When tetragonal HoTi₂Al (space group I4/mmm) is calculated with r2SCAN meta-GGA (remark: 4f moments left out; the magnetic order is undecided), the net moment is 0.13 μB per atom.
When NiMnS2 (space group P-1) is calculated with r2SCAN+rVV10, the net moment is 0.00 μB per atom.